[DFT-HSE06] HfWRuC [P-6m2], neutral C vacancy, 32-atom cell, from the pure elements (remark: doubtful: it includes the strain energy of another functional's geometry): formation energy E_f = 2.0 eV
[DFT-HSE06] Ba3Ir4In4 [I-42m], neutral Ir-site vacancy (V_{Ir}), 33-atom cell, μ_i = μ_i(pure element) (remark: doubtful: it includes the strain energy of another functional's geometry): formation energy E_f = 0.9 eV
[DFT-r2SCAN] BaUO4 (barium monouranate) [Pbcm], neutral O-site vacancy (V_{O}) (site 2 of 3), 24-atom cell, μ_i = μ_i(pure element) (remark: doubtful: it includes the strain energy of another functional's geometry): formation energy E_f = 5.1 eV
[PET-OMAD-S (machine-learned potential)] Zr5TiN6 [P-3m1], neutral antisite Ti on the Zr sublattice (Ti_{Zr}) (site 1 of 3), 36-atom cell, μ_i = μ_i(pure element): formation energy E_f = 0.3 eV
[MS0] PtGaSi [P4/nmm], neutral antisite Si on the Ga sublattice (Si_{Ga}), 24-atom cell, μ_i = μ_i(pure element) (remark: doubtful: it includes the strain energy of another functional's geometry): formation energy E_f = 0.5 eV
[DFT-PBEsol] NbRu4CuAl4 [Amm2], neutral Al-site vacancy (V_{Al}) (next to 2 Cu and 6 Ru), 40-atom cell, μ_i = μ_i(pure element): formation energy E_f = 3.3 eV
[SG4] Nb2In [I4/mmm], neutral Nb-site vacancy (V_{Nb}), Nb-rich environment, 27 atoms per supercell (remark: doubtful: it includes the strain energy of another functional's geometry): formation energy E_f = 2.5 eV
[MACE-MPA-0 (machine-learned potential)] Y8CSe3S4 [R-3m], neutral antisite C on the S sublattice (C_{S}) (site 2 of 2), 32-atom cell, μ_i = μ_i(pure element): formation energy E_f = 2.5 eV
[PET-OMat-S (machine-learned potential)] K2AlH5 [P4/mmm], neutral H vacancy (2-fold site), 32-atom cell, from the pure elements: formation energy E_f = 1.3 eV
[PET-OMat-S (machine-learned potential)] Pt5NiAl9 [P3m1], neutral Al-site vacancy (V_{Al}) (site 8 of 9), 45-atom cell, μ_i = μ_i(pure element): formation energy E_f = 2.4 eV
[vdW-DF-cx] Au3Ag2In [P-6m2], neutral antisite In on the Ag sublattice (In_{Ag}), 24-atom cell, μ_i = μ_i(pure element) (remark: doubtful: it includes the strain energy of another functional's geometry): formation energy E_f = -0.2 eV
[DFT-r2SCAN] Sc2Pd2Ga [Immm], neutral Pd-site vacancy (V_{Pd}), 30-atom cell, μ_i = μ_i(pure element): formation energy E_f = 2.1 eV
[MS1] CsNaHgTe2 [I-4m2], neutral Hg vacancy, 45-atom cell, from the pure elements (remark: doubtful: it includes the strain energy of another functional's geometry): formation energy E_f = 2.0 eV
[MACE-MPA-0 (machine-learned potential)] FeNi5P [P4/mmm], neutral antisite P on the Ni sublattice (P_{Ni}) (11-fold site), 28-atom cell, μ_i = μ_i(pure element): formation energy E_f = 0.4 eV
[DFT-r2SCAN] CuAl7 [P1], neutral Al-site vacancy (V_{Al}) (next to 11 Al and 1 Cu), Cu-rich environment, 32 atoms per supercell: formation energy E_f = 0.6 eV
[DFT-HSE06] Sn3GeO5 [P21], neutral O vacancy (site 2 of 5), 36-atom cell, from the pure elements: formation energy E_f = 3.3 eV
[PET-MAD-S 1.6 (machine-learned potential)] Sc3HfCu2 [P4/mmm], neutral Sc-site vacancy (V_{Sc}) (8-fold site), 24-atom cell, μ_i = μ_i(pure element): formation energy E_f = 2.6 eV
[DFT-PBEsol] WPdNi4 [F-43m], neutral W-site vacancy (V_{W}), 24-atom cell, μ_i = μ_i(pure element): formation energy E_f = 3.2 eV
[r2SCAN+D3(BJ)] Hg2Zn3Se2Te3 [Cm], neutral interstitial O (O_{i}), 30-atom cell, μ_i = μ_i(pure element) (remark: doubtful: it includes the strain energy of another functional's geometry): formation energy E_f = -0.4 eV
[DFT-r2SCAN] Ag5InSn [P4/mmm], neutral In-site vacancy (V_{In}), 28-atom cell, μ_i = μ_i(pure element) (remark: doubtful): formation energy E_f = 1.1 eV
[PET-OMat-S (machine-learned potential)] Hf2GeSb [R3m], neutral Ge-site vacancy (V_{Ge}), 28-atom cell, μ_i = μ_i(pure element): formation energy E_f = 2.9 eV
[r2SCAN+SOC] In8P3AsSb4 [Pm], neutral antisite As on the Sb sublattice (As_{Sb}) (site 1 of 4), 32-atom cell, μ_i = μ_i(pure element) (remark: doubtful: it includes the strain energy of another functional's geometry): formation energy E_f = -0.4 eV
[DFT (LDA)] In3Ga4PAs6 [R3m], neutral As-site vacancy (V_{As}) (site 6 of 6), 42-atom cell, μ_i = μ_i(pure element) (remark: doubtful: it includes the strain energy of another functional's geometry): formation energy E_f = 2.3 eV
[DFT-r2SCAN] MgScNiCu [F-43m], neutral Mg-on-Cu antisite, 32-atom cell, from the pure elements: formation energy E_f = 0.8 eV